Calculated properties

PBEsol ΔSCF on r2SCAN+rVV10 geometries run on half-monolayer (2×1) phase of O in triply coordinated sites on Mo(110), surface Mo atom (bonded to 2 O and 10 Mo, and to Cl of the adsorbate; 1.1 Å below the adsorbate-free surface's top heavy atom) beside reacted SiH2Cl2 (split into ClH2Si (on O) and Cl (on Mo)), coverage 0.89 per nm² (remark: its lab check passed, but had no case like this; other products may be lower) finished: core-level Mo 3d5/2 binding energy (from the Fermi level, calibrated to one measured line) = 228.27 eV, core-level Mo 3d5/2 binding-energy shift (relative to the substrate's own line) = 0.38 eV